First-principles data

When orthorhombic zinc diarsenide (Pna21) (carriers: holes, per-atom: 0.05) is calculated with r2SCAN, the SC transition temperature (r2SCAN, hole-doped, 0.05 h⁺/atom) is 6.4 K, the r2SCAN superconducting transition temperature from anisotropic theory with 0.05 holes per atom is 6.6 K, the r2SCAN electron-phonon coupling constant λ at a doping of 0.05 holes per atom is 0.77 and the ω_log (r2SCAN, 0.05 holes/atom) is 13.6 meV.
When wurtzite boron phosphide (P63mc) (carriers: holes, per-atom: 0.05) is calculated with r2SCAN, the SC transition temperature (r2SCAN, hole-doped, 0.05 h⁺/atom) is 0.0 K, the r2SCAN superconducting transition temperature from anisotropic theory with 0.05 holes per atom is 0.0 K, the r2SCAN electron-phonon coupling constant λ at a doping of 0.05 holes per atom is 0.24 and the ω_log (r2SCAN, 0.05 holes/atom) is 61.9 meV.
When silicane (SiH) (P-3m1) (carriers: holes, per-atom: 0.05) is calculated with r2SCAN, the SC transition temperature (r2SCAN, hole-doped, 0.05 h⁺/atom) is 2.4 K, the r2SCAN superconducting transition temperature from anisotropic theory with 0.05 holes per atom is 2.5 K, the r2SCAN electron-phonon coupling constant λ at a doping of 0.05 holes per atom is 0.54 and the ω_log (r2SCAN, 0.05 holes/atom) is 17.2 meV.